crystal; symmetry; theory; result
FrPbI2Br; P4/mmm; r2SCAN+rVV10; E_form -1.2 eV atom⁻¹
tetragonal Mg30CrSnO32; #123; HSE06 hybrid DFT; calculated electronic band gap Eg with SOC included 2.72 eV
LuCoGa5; P4/mmm; r2SCAN meta-GGA; "per-atom electron population of the occupied Lu(5d) states 2.7; Lu 5d-band center vs. EF (occupied states) -3.27 eV; per-atom electron population of the occupied Lu(4f) states 14; Lu 4f-band center vs. EF (occupied states) -4.95 eV; per-atom electron population of the occupied Co(3d) states 8.0; Co 3d-band center vs. EF (occupied states) -1.88 eV"
monoclinic BaV2O4(SeO3)2·H2O; #14; r2SCAN + spin-orbit coupling; "energy separation of the spin-split valence bands 0.00 meV; VB spin-splitting coefficient α 0.00 eV Å; spin splitting of the conduction band 0.00 meV; SOC-induced spin-splitting parameter α (conduction band) 0.00 eV Å"
monoclinic Ti3NiSi3; #12; r2SCAN meta-GGA; average interband ε₂ between 800 and 2500 nm 35
orthorhombic CsNH2SO3 (caesium sulfamate); #62; r2SCAN meta-GGA; "average net Bader charge per Cs atom 0.92 e; average net Bader charge per N atom -1.36 e; average net Bader charge per H atom 0.44 e; average net Bader charge per S atom 3.87 e; average net Bader charge per O atom -1.43 e"
tetragonal SrNi4Zn8; #139; r2SCAN meta-GGA; "⟨V_Bader⟩(Sr) 16.4 Å³; ⟨V_Bader⟩(Ni) 13.8 Å³; ⟨V_Bader⟩(Zn) 14.2 Å³"
tetragonal Li2NiP2; #127; r2SCAN meta-GGA; "average net Bader charge per Li atom 0.87 e; average net Bader charge per Ni atom -0.05 e; average net Bader charge per P atom -0.85 e"